Rb2Li2CeTe4 (rubidium lithium cerium telluride) (space group C2/m)
functional: r2SCAN+rVV10
energy offset between the first and second valence bands: 0.00 eV

Pd5AgBi intermetallic (space group P4/mmm)
functional: r2SCAN meta-GGA
resistivity–mean free path product along the worst axis: 12.8 ×10⁻¹⁶ Ω m²